Simulation summary

| crystal | space group | theory | result |
|---|---|---|---|
| AgBi6S9 | C2/m | r2SCAN+rVV10 | Ag 4d contribution to N(EF) in states per eV per Ag atom 0.006; Bi 6s contribution to N(EF) in states per eV per Bi atom 0.005; Bi 6p contribution to N(EF) in states per eV per Bi atom 0.23; S 3p contribution to N(EF) in states per eV per S atom 0.040 |
| Ce2PoO6 | P-3m1 | r2SCAN with spin–orbit coupling | r2SCAN gap with SOC 1.69 eV |
| PdCu4Ag | Cmmm | DFT-r2SCAN | DOS at EF 0.28 per eV per atom |
| CsTiF5 | Immm | DFT-HSE06 | computed Eg 6.45 eV |
| CaV(CO3)2 | R-3 | r2SCAN+U | stiffness matrix element C11 205 GPa; stiffness matrix element C12 81.8 GPa; stiffness matrix element C13 71.4 GPa; stiffness matrix element C33 107 GPa; stiffness matrix element C44 44.8 GPa; stiffness matrix element C14 26.9 GPa |
| SrCaY4S8 | R3m | r2SCAN+rVV10 | band gap pressure coefficient -22.9 meV/GPa; computed band gap volume deformation potential 1.41 eV; computed slope of the minimum direct gap vs. ln(V/V0) 1.41 eV; bulk modulus of elasticity 61.6 GPa |
| Ba2AuSb2 | C2/m | r2SCAN+rVV10 | ε1 at 633 nm 9.1; imaginary part of the dielectric function at 633 nm 16 |
| ordered PtTe1.5S0.5 | C2/m | r2SCAN+rVV10 | ε1 at 633 nm 10; imaginary part of the dielectric function at 633 nm 20 |